{"formula": "Sr₂AgZn₃Ge₄", "sg": "#115", "xc": "DFT-r2SCAN", "permittivity at 633 nm (ε1)": 4.5, "permittivity at 633 nm (ε2)": 14}